Computed values

[r2SCAN+rVV10] SmAlO3 crystallized in a perovskite lattice, stress-free, space group Pnma (remark: not checked against measurements): mean bond length of Sm = 2.493 Å, shortest bond of Sm = 2.329 Å, effective coordination number of Sm = 8.8, largest displacement of Sm from its ideal site = 0.14 Å, mean bond length of Al = 1.893 Å, shortest bond of Al = 1.890 Å